Computed values

We ran BEEF-vdW on rescaled rev-vdW-DF2 geometries on inward diffusion of H at the Ru/Si-terminated CsCl-type RuSi(110) surface (most weakly bound H adatom at a coverage of 9.6 atoms/nm² (7 per cell), the rest remaining adsorbed, from its most stable surface site to its most stable subsurface site within 2.15 Å of the surface) (remark: not checked against measurements) and found that its overall energy barrier without zero-point correction is 1.29 eV. We ran ωB97M-V/SMD//B3LYP-D4 on the intermediate in the aqueous cleavage of the Si-O bond of Si(OH)3-OCH3 (a cluster model of deposited SiO2) by OH⁻ (3 further explicit waters, etchant at 1 mol/L, associative path; at this point: adduct) and found that its Wiberg bond index of the Si–O bond to the leaving group is 0.49, its intrinsic atomic orbital (IAO) charge on the Si center is 1.85 e and its IAO charge on the leaving O is -0.71 e. When the gas-phase reaction RuCl → Ru + Cl is calculated with CCSD(T)//PBE0-D3(BJ) (remark: not checked against measurements; spin-orbit coupling is treated only roughly; the program warned about an electronic state), the bond dissociation enthalpy (BDE) at 298 K is 333.6 kJ mol⁻¹. When the fluorine-on-oxygen substitutional defect in amorphous indium-gallium-zinc oxide (In:Ga:Zn molar ratio of 3:1:2) (on a threefold O site with In neighbors at 2.07, 2.13 and 2.15 Å in the pristine host, Fermi energy at the conduction band edge, with respect to ½F2 and ½O2) is calculated with HSE06 (relaxed in HSE06) (remark: a learned potential made the glass; not checked against measurements; one site in one model), the formation energy of the defect in the +1 charge state is -1.72 eV. When an O vacancy near the interface of SiO2 on Si0.75Ge0.25(001) strained to Si (2.0 Å into the amorphous SiO2 from interface 1, total charge 0, reaction: Si-Si + H2O → Si-OH + H-Si) is calculated with HSE06 hybrid DFT (remark: one path at one site in one model; not checked against measurements), the formation energy of the initial state from the neutral site and gas-phase H2O is 0.04 eV, the energy of the transition state with respect to the neutral site plus free H2O is 1.12 eV and the E_FS relative to neutral site + H2O(g) is -1.06 eV. When Si on N's site in wurtzite GaN in P63mc is calculated with DD-RSH-CAM (remark: an unsure finite-size correction; this method missed its lab check), the (+5/+3) level relative to the valence band maximum is 1.13 eV and the (+5/+3) level's depth below the conduction band minimum is 2.51 eV. When triethylaluminium adsorbed on a full inhibitor layer of butanethiol (bound by BuSH → C4H9S* + ½ H2; 5.9 per nm²), less one molecule per cell, on clean Mo(110) (A = 1.54 nm² per cell) is calculated with rev-vdW-DF2//r2SCAN+rVV10 (remark: not checked against measurements), the energy of molecular adsorption, with negative values meaning bound is -0.53 eV. When N2 adsorbed on bare Ti(0001) (coverage 0.84 per nm², intact) is calculated with r2SCAN+rVV10 (remark: this method missed its lab check; the slab's magnetism is unchecked; the slab's magnetism is probably much exaggerated), the E_ads (negative for stable adsorption) is -3.86 eV.